First-principles data

With DFT (PBEsol), we obtain for monoclinic Al1 Mo6 Ti2 (C2/m, no. 12) an atomic volume of 15.3 Å³/atom.

Calculations on hexagonal Au3 V1 (P6_3/mmc, no. 194) with r2SCAN meta-GGA (remark: not the ground state) yield an atomic volume of 17.1 Å³/atom.

With MACE-MPA-0 (machine-learned potential), we obtain for Ba3AlO (Pm-3m) an atomic volume of 33.0 Å³/atom.

Calculations on Ti3Ni3GeSi2 (P-62m) with DFT (PBEsol) yield an atomic volume of 13.1 Å³/atom.

With rev-vdW-DF2, we obtain for tetragonal Ba1 Ge1 Pd1 Si2 (I4mm, no. 107) an atomic volume of 21.1 Å³/atom.

With SevenNet-0 (machine-learned potential), we obtain for monoclinic Li2 S3 Si1 (Cc, no. 9) an atomic volume of 20.1 Å³/atom.

With EAM (force field), we obtain for tetragonal Al1 Mo2 Ti3 (P4/mmm, no. 123) (remark: doubtful: it relaxed to a cell whose proportions differ from the given one's by over 8%) an atomic volume of 16.9 Å³/atom.

Calculations on monoclinic As2 Bi1 P3 Y6 (C2, no. 5) with r2SCAN meta-GGA yield an atomic volume of 24.9 Å³/atom.

With DFT (PBEsol), we obtain for monoclinic Ga1 In1 Li1 Na1 S4 (C2, no. 5) an atomic volume of 23.3 Å³/atom.

With r2SCAN meta-GGA, we obtain for Pt5Ag3 (Amm2) an atomic volume of 15.9 Å³/atom.

Calculations on monoclinic Ni5 Pd2 Pt2 (C2/m, no. 12) with MACE-MPA-0 (machine-learned potential) yield an atomic volume of 13.1 Å³/atom.

With MACE-MPA-0 (machine-learned potential), we obtain for monoclinic ordered MoAs0.75P0.25 (Pm, no. 6) an atomic volume of 15.8 Å³/atom.

Calculations on tetragonal Hf2 Ir1 Si2 (P4/mbm, no. 127) with r2SCAN meta-GGA yield an atomic volume of 16.1 Å³/atom.

With HSE06 hybrid DFT, we obtain for In3BP4 (Pmm2) an atomic volume of 21.5 Å³/atom.

With HSE06 hybrid DFT, we obtain for Li6Zn5Sn (Immm) an atomic volume of 15.7 Å³/atom.

Calculations on Ta3W2Mo2 (P-1) with MACE-MPA-0 (machine-learned potential) yield an atomic volume of 16.8 Å³/atom.

Calculations on In3AsSb2 (C2/m) with DFT (PBEsol) yield an atomic volume of 26.1 Å³/atom.

Calculations on cubic Co1 Fe1 Ni6 (Fm-3m, no. 225) with GAM yield an atomic volume of 11.2 Å³/atom.

With PET-OMat-S (machine-learned potential), we obtain for rhombohedral Mg1 O8 Sr2 V2 (R-3m, no. 166) an atomic volume of 14.0 Å³/atom.

Calculations on AgAl8 (I4/mmm) with EAM (force field) yield an atomic volume of 16.6 Å³/atom.

With EAM (force field), we obtain for cubic Mo1 Pd1 Ti1 Zr1 (F-43m, no. 216) an atomic volume of 18.1 Å³/atom.

Calculations on monoclinic F8 Ge2 Sn1 (C2/m, no. 12) with r2SCAN+rVV10 yield an atomic volume of 14.8 Å³/atom.

With MACE-MPA-0 (machine-learned potential), we obtain for monoclinic Co6 Fe1 Hf2 (C2/m, no. 12) an atomic volume of 13.0 Å³/atom.

With r2SCAN meta-GGA, we obtain for Hf4Rh3Zn (I4/mmm) an atomic volume of 17.6 Å³/atom.